| Formula | Symmetry | Method | Interband ε2 (0.5 eV) | Interband ε2 (0.75 eV) | Interband ε2 (1 eV) | Interband ε2 (1.25 eV) | Interband ε2 (1.5 eV) | Interband ε2 (2 eV) |
|---|---|---|---|---|---|---|---|---|
| AgTe2 | Pnnm | r2SCAN+rVV10 | 14 | 17 | 9.6 | 6.0 | 5.8 | 8.8 |